Simulation summary

Nb$_5$Cu$_4$Si$_4$ (I4/m)
functional: DFT (r2SCAN)
magnetic moment per atom: 0.00 Bohr magnetons per atom